Q: What does HSE06 give for TiNbGaAl (Pmmm) (+2% biaxial strain in the (100) plane) (remark: doubtful: the k-mesh, or the interpolation on it, may be too coarse)?
A: The N(E) within ~0.2 eV of E_F is 0.423 states/eV per atom.